Computed values

gaseous S(NMe2)2⁻, doublet, in loosely held pieces, anion of: bis(dimethylamido)sulfur
functional: ωB97X-D3(BJ)
remark: the ion is at best metastable
shortest S-N distance: 1.766 Å